compound & symmetry & functional & calculated electronic band gap [eV] & observed \\
\hline
LiInW2O8 & C2/c & DFT-HSE06 & 4.62 & - \\
YBiTe$_3$ & P2$_1$/m & DD-RSH-CAM with spin-orbit coupling & 1.04 & - \\
SrNi$_2$Si$_2$N & I4/mmm & DFT-r2SCAN & 0.00 & - \\
oxyvanite (trivanadium pentoxide) & - & DFT-r2SCAN & 0.00 & V3O5 (monoclinic, low-temperature, P2/c): optical gap 0.62 eV (below the 430 K transition, optical data) \\
half-Heusler ScNiBi & F-43m & DFT-HSE06 & 0.27 & - \\
Zr$_2$RhCu & Fm-3m & DFT-r2SCAN & 0.00 & - \\
K3TeCl & Pnma & DFT-HSE06 & 2.79 & - \\
Mn1 O6 Ti2 Zn1 & R3 & DFT-HSE06 & 3.58 & - \\
ordered IrSb$_{0.125}$As$_{2.875}$ & Pm & DFT-r2SCAN & 0.30 & - \\
CaZr$_3$N$_4$ & Pm-3m & DFT-r2SCAN & 0.00 & - \\
Sr7CuZr8(BO3)16 & P1 & r2SCAN0 & 4.76 & - \\
Al$_2$CS & P-3m1 & DFT-HSE06 & 3.46 & - \\